DFT results

WC run on La₂O₃ (space group C2/m), O-site N (4-fold site), (101̄0)-oriented, in-plane biaxial strain of -2.4%, 1 of 24 sites doped (remark: doubtful: it includes the strain energy of another functional's geometry) finished: substitution energy = 5.43 eV
MACE-MPA-0 (machine-learned potential) run on In₄PAs₂Sb (space group R3m), Sb-site Te, 1 of 4 replaced finished: substitution energy = -0.34 eV